Computed values

[ωB97M-V/SMD//B3LYP-D4 with no outer waters] [Ga(C2O4)(OH)(H2O)3] species in an aqueous medium, octahedral, singlet, ligand bound by 2 carboxyl O; ligand, in any protonation state: oxalate: HOMO energy = -10.080 eV, LUMO energy (may be a diffuse state) = 0.443 eV, continuum solvation energy = -290.5 kJ/mol, dipole moment = 22.94 D
[ωB97M-V/SMD//B3LYP-D4 with no outer waters] [Cu(C3H6NO3)(H2O)2] species in an aqueous medium, distorted seesaw, singlet, ligand bound by 1 alcohol OH and 1 amine N, protonated at coordinated alcohol O; ligand, in any protonation state: L-serinate (remark: a structure keeps a stray imaginary mode): HOMO energy = -8.338 eV, LUMO energy (may be a diffuse state) = 0.623 eV, continuum solvation energy = -170.1 kJ/mol, dipole moment = 16.38 D
[ωB97M-V/SMD//B3LYP-D4 with no outer waters] monoanion [Hf(HPO4)(OH)3(H2O)2]⁻ in water solution, distorted octahedral, singlet, ligand bound by 1 phosphoryl O, protonated at phosphoryl O; ligand, in any protonation state: phosphate: HOMO energy = -9.945 eV, LUMO energy (may be a diffuse state) = 0.719 eV, continuum solvation energy = -349.9 kJ/mol, dipole moment (about the center of mass) = 10.07 D
[ωB97M-V/SMD//B3LYP-D4 with no outer waters] monoanion [HfCl3(OH)2(H2O)]⁻ in water solution, singlet state, octahedral geometry: HOMO energy = -9.660 eV, LUMO energy (may be a diffuse state) = 0.606 eV, continuum solvation energy = -265.1 kJ/mol, dipole moment (about the center of mass) = 6.42 D
[ωB97M-V/SMD//B3LYP-D4 with no outer waters] aqueous [VCl2(OH)(H2O)3], octahedral, triplet: HOMO energy = -9.249 eV, LUMO energy (may be a diffuse state) = 0.059 eV, continuum solvation energy = -135.7 kJ/mol, dipole moment = 8.50 D
[ωB97M-V/SMD//B3LYP-D4 with no outer waters] aqueous C4H15N3²⁺, singlet, protonated at amine N ×2; ligand, in any protonation state: diethylenetriamine: HOMO energy = -9.457 eV, LUMO energy (may be a diffuse state) = 1.012 eV, continuum solvation energy = -878.9 kJ/mol, dipole moment (about the center of mass) = 8.79 D
[ωB97M-V/SMD//B3LYP-D4 with no outer waters] aqueous [NbO(C3H2O4)(OH)2(H2O)]⁻, distorted octahedral, singlet, ligand bound by 2 carboxyl O; ligand, in any protonation state: malonate: HOMO energy = -10.038 eV, LUMO energy (may be a diffuse state) = 0.747 eV, continuum solvation energy = -316.5 kJ/mol, dipole moment (about the center of mass) = 8.66 D
[ωB97M-V/SMD//B3LYP-D4 with no outer waters] [Sn(H2PO4)(OH)3(H2O)2] species in an aqueous medium, octahedral, singlet, ligand bound by 1 phosphoryl O, protonated at phosphoryl O ×2; ligand, in any protonation state: phosphate: HOMO energy = -10.887 eV, LUMO energy (may be a diffuse state) = 0.116 eV, continuum solvation energy = -288.1 kJ/mol, dipole moment = 26.44 D
[ωB97M-V/SMD//B3LYP-D4 with no outer waters] aqueous [Sr(C2H4O7P2)(H2O)5]²⁻, distorted square antiprismatic, singlet, ligand bound by 1 alcohol OH and 2 phosphoryl O, protonated at coordinated alcohol O; ligand, in any protonation state: 1-hydroxyethane-1,1-diphosphonate: HOMO energy = -8.845 eV, LUMO energy (may be a diffuse state) = 0.520 eV, continuum solvation energy = -1210.9 kJ/mol, dipole moment (about the center of mass) = 40.17 D
[ωB97M-V/SMD//B3LYP-D4 with no outer waters] aqueous HS⁻, singlet; ligand, in any protonation state: sulfide: HOMO energy = -7.471 eV, LUMO energy (may be a diffuse state) = 1.565 eV, continuum solvation energy = -258.4 kJ/mol, dipole moment (about the center of mass) = 0.61 D
[ωB97M-V/SMD//B3LYP-D4 with no outer waters] [TiO(C2H6O7P2)(H2O)3] species in an aqueous medium, distorted octahedral, singlet, ligand bound by 2 phosphoryl O, protonated at alcohol O and phosphoryl O ×2; ligand, in any protonation state: 1-hydroxyethane-1,1-diphosphonate: HOMO energy = -9.855 eV, LUMO energy (may be a diffuse state) = 0.369 eV, continuum solvation energy = -265.5 kJ/mol, dipole moment = 19.14 D
[ωB97M-V/SMD//B3LYP-D4 with no outer waters] monoanion [TiO(OH)3]⁻ in water solution, tetrahedral, S = 0: HOMO energy = -10.470 eV, LUMO energy (may be a diffuse state) = 0.800 eV, continuum solvation energy = -296.0 kJ/mol, dipole moment (about the center of mass) = 0.52 D
[ωB97M-V/SMD//B3LYP-D4 with no outer waters] aqueous [Ga(NH3)6]³⁺, octahedral, singlet: HOMO energy = -11.643 eV, LUMO energy (may be a diffuse state) = 0.273 eV, continuum solvation energy = -1801.5 kJ/mol, dipole moment (about the center of mass) = 0.01 D
[ωB97M-V/SMD//B3LYP-D4 with no outer waters] [Cu(H3SiO4)(H2O)] species in an aqueous medium, linear, singlet, ligand bound by 1 O, protonated at O ×3; ligand, in any protonation state: silicate: HOMO energy = -9.169 eV, LUMO energy (may be a diffuse state) = 0.444 eV, continuum solvation energy = -148.1 kJ/mol, dipole moment = 14.31 D
[ωB97M-V/SMD//B3LYP-D4 with no outer waters] [Pt(OH)4(H2O)2] species in an aqueous medium, singlet state, octahedral geometry: HOMO energy = -9.927 eV, LUMO energy (may be a diffuse state) = 0.267 eV, continuum solvation energy = -150.3 kJ/mol, dipole moment = 5.08 D
[ωB97M-V/SMD//B3LYP-D4 with no outer waters] [Al(C2H3O3)(H2O)4]2+ (solvent: water), octahedral, singlet, ligand bound by 1 alcohol OH and 1 carboxyl O, protonated at coordinated alcohol O; ligand, in any protonation state: glycolate: HOMO energy = -10.762 eV, LUMO energy (may be a diffuse state) = 0.295 eV, continuum solvation energy = -1078.5 kJ/mol, dipole moment (about the center of mass) = 22.99 D
[ωB97M-V/SMD//B3LYP-D4 with no outer waters] [Zn(C4H5NO4)(H2O)3] species in an aqueous medium, octahedral, singlet, ligand bound by 1 amine N and 2 carboxyl O; ligand, in any protonation state: iminodiacetate: HOMO energy = -9.648 eV, LUMO energy (may be a diffuse state) = 0.440 eV, continuum solvation energy = -299.9 kJ/mol, dipole moment = 23.89 D
[ωB97M-V/SMD//B3LYP-D4 with no outer waters] [Cu(C2O4)(OH)]2− in water, linear, singlet, ligand bound by 1 carboxyl O; ligand, in any protonation state: oxalate: HOMO energy = -8.586 eV, LUMO energy (may be a diffuse state) = 0.911 eV, continuum solvation energy = -818.6 kJ/mol, dipole moment (about the center of mass) = 10.06 D
[ωB97M-V/SMD//B3LYP-D4 with no outer waters] [Nb(O2)2(OH)(H2O)3] species in an aqueous medium, distorted dodecahedral, singlet, ligand bound by 4 O; ligand, in any protonation state: peroxide: HOMO energy = -9.027 eV, LUMO energy (may be a diffuse state) = 0.669 eV, continuum solvation energy = -216.7 kJ/mol, dipole moment = 14.76 D
[ωB97M-V/SMD//B3LYP-D4 with no outer waters] [CoF3(OH)]2− in water, tetrahedral, quartet: HOMO energy = -8.503 eV, LUMO energy (may be a diffuse state) = 1.006 eV, continuum solvation energy = -903.9 kJ/mol, dipole moment (about the center of mass) = 2.49 D
[ωB97M-V/SMD//B3LYP-D4 with no outer waters] [MnCl(H2O)5]+ (solvent: water), octahedral, S = 5/2: HOMO energy = -9.192 eV, LUMO energy (may be a diffuse state) = 0.367 eV, continuum solvation energy = -386.9 kJ/mol, dipole moment (about the center of mass) = 15.84 D
[ωB97M-V/SMD//B3LYP-D4 with no outer waters] aqueous [Pb(C6H5N3)(H2O)4]²⁺, roughly square pyramidal, singlet, ligand bound by 1 ring N, protonated at ring N; ligand, in any protonation state: benzotriazole: HOMO energy = -9.303 eV, LUMO energy (may be a diffuse state) = 0.207 eV, continuum solvation energy = -834.2 kJ/mol, dipole moment (about the center of mass) = 4.57 D
[ωB97M-V/SMD//B3LYP-D4 with no outer waters] [W(OH)3(H2O)3]+ (solvent: water), distorted octahedral, triplet: HOMO energy = -7.884 eV, LUMO energy (may be a diffuse state) = 0.485 eV, continuum solvation energy = -366.8 kJ/mol, dipole moment (about the center of mass) = 7.73 D
[ωB97M-V/SMD//B3LYP-D4 with no outer waters] [Zn(C3H3NS)(H2O)5]2+ (solvent: water), octahedral, singlet, ligand bound by 1 ring N; ligand, in any protonation state: thiazole: HOMO energy = -9.870 eV, LUMO energy (may be a diffuse state) = 0.329 eV, continuum solvation energy = -835.2 kJ/mol, dipole moment (about the center of mass) = 12.66 D